First-principles data

ScMn2Co3 intermetallic (R3m)
functional: r²SCAN
E_f: -0.21 eV atom⁻¹

zinc manganese sulfide (ZnMnS2) (P3m1)
functional: HSE06+D3
theoretical VBM–CBM gap: 3.36 eV

LuOCl (P4/nmm)
functional: r²SCAN
crystallographic density Dx: 7.74 g cm⁻³
energy of cohesion: 6.10 eV atom⁻¹

manganese titanium oxide (Mn3Ti2O8) (C2/m)
functional: r²SCAN
cell volume per atom: 11.0 Å³/atom